DFT results

Crystal; Symmetry; System; Method; Remark; Workfunction [eV]
BaAuZn2Si; I4mm; (1 0 0) slab, 4.4 Å slab; HSE06; -; 2.93
cadmium carbodiimide (CdCN2); R-3m; (10-10) slab, 4.1 Å slab; r²SCAN; -; 5.37
Sc3Zr; P-6m2; (11-20) slab, 9.8 Å slab; r²SCAN; -; 3.15
Au3Ag3Ga; P63/m; (10-10) slab, 13.1 Å slab; HSE06; -; 4.55
MnPd8; I4/mmm; (100) surface, 8.2 Å film; r²SCAN; -; 4.61
Au3CuIn; Pmmn; (1 0 0) slab, 8.3 Å slab; vdW-DF-cx; -; 4.68
HfNi8; I4/mmm; (1 1 0) slab, 10.7 Å slab; HISS; doubtful; 4.28
Hf2InB2; Cmmm; (1 1 0) slab, 6.1 Å slab; PBEsol; -; 3.67
CaPdGe; P21/c; (010) surface, 8.6 Å film; PBEsol; -; 3.49
ZrTiCu; P4/nmm; (100) surface, 6.1 Å film; PBEsol; -; 3.60
ScAu2Zn2Ga; P-3m1; (11-20) slab, 8.9 Å slab; r²SCAN; -; 4.27
ScV2Ga4; I4/mmm; (1 0 1) slab, 8.0 Å slab; r²SCAN+D3(BJ)-ATM; -; 4.76
MgLa3Al; -; (001)-oriented slab, approximately 11 Å in thickness, {110}-oriented with respect to the parent tetragonal axes; HSEsol; -; 3.26
Mg4La2IrRh; Amm2; (0 1 0) slab, 4.1 Å slab; HSE12s; -; 3.01
NiAgZn4; -; (100)-oriented slab, approximately 13 Å in thickness, {001}-oriented with respect to the parent tetragonal axes; optPBE-vdW; -; 3.93
MoCrC; P3m1; (11-20) slab, 7.3 Å slab; PBEsol; -; 4.15
TiWP2; P-3m1; (11-20) surface, 11.2 Å film; TM; -; 4.40
La3Ag3In; P-1; (0 0 1) slab, 14.6 Å slab; vdW-DF3-opt1; -; 3.30
Hf2Ru; P4/mmm; (1 1 0) slab, 6.8 Å slab; HISS; -; 4.20
Sr2Ga2Ge; C2/m; (0 0 1) slab, 10.5 Å slab; r²SCAN; -; 2.68
Rb4Hg2O; C2/m; (110) surface, 4.1 Å film; PBEsol; -; 2.27
Ti4MoBi; C2/m; (0 1 0) slab, 6.8 Å slab; r²SCAN+SOC; -; 3.41
LaRhGa; P4/nmm; (1 0 0) slab, 4.3 Å slab; PBEsol; -; 3.42
PdAu8; I4/mmm; (1 1 0) slab, 18.2 Å slab; SOGGA; -; 5.21